First-principles data

Task: estimate the DFT-LDA result for V5Cr (Cmmm).
Answer: density of states within about 0.4 eV of the Fermi level 1.387 states/eV per atom